Computed values

Y2AgAu3Al4 (P-4m2) by DFT (r2SCAN) => resistivity rise at 300 K 0.36 % per K, resistivity at 77 K 3.0 μΩ cm, resistivity of 8nm wire along best of three axes at 300 K 26 μΩ cm, current weighted mean free path at 300 K 7.8 nm, Drude lifetime at 300 K 9.9 fs, electronic thermal conductivity by Wiedemann Franz at 300 K 44 W/(m K)